{"compound": "thermal ALD of Ru on Ru(10-15) from Ru(EtCp)(dmpd), then O3, then H2", "system": "doses: 10 Pa for 2 s then 100 Pa for 10 s then 100 Pa for 10 s, with 5 s purges, dmpd: 2,4-dimethylpentadienyl", "method": "a mean-field microkinetic model on r²SCAN+rVV10//rev-vdW-DF2 (worse than guessing on published processes)", "remark": "this model missed its lab check; every site acts as a step edge in the model; the precursor already loosens a ligand as it lands; the model has no sink for the precursor's carbon, so any that stays limits growth; no growth of Ru; that may be false, as this functional puts deposition too far uphill", "net Ru gain per ALD cycle at a substrate temperature of 100 °C [atoms/nm²]": 0.00}